Within r2SCAN, the (112) surface plane of orthorhombic NbW2B4 (niobium tungsten boride) [#71] is found to have an electron work function of 4.56 eV. Within vdW-DF3-opt2, rhombohedral CaBi2Se4 (calcium bismuth selenide) [#166] is found to have a calculated band gap of 0.59 eV.